Simulation summary

compound & space group & system & theory & remark & substitutional energy [eV] \\
\hline
MgY4Zn2Al & R-3m, no. 166 & substitutional La on the Y site (La_Y) (14-fold site), 1/16 substitution & DFT-PBEsol & - & 0.3 \\
WAl12 & Im-3, no. 204 & substitutional Cd on the Al site (Cd_Al), 1/24 substitution & TM & doubtful: it includes the strain energy of another functional's geometry & 0.8 \\
EuPt2Si2 & C2/m, no. 12 & substitutional Sb on the Si site (Sb_Si), 1/12 substitution & DFT-HSE06 & - & 0.3 \\
TaCo2Al & Fm-3m & Ga substituting for Co, 1 in 16 & DFT-PBEsol & - & 1.4 \\